First-principles data

LAK gives Hf2NiPdSi4 [Pm] a R(589 nm) of 52.58 %, an index of refraction at 589 nm of 3.410, an extinction coefficient k at 589 nm of 3.052, an index of refraction at 193 nm of 1.817 and an extinction coefficient k at 193 nm of 2.451.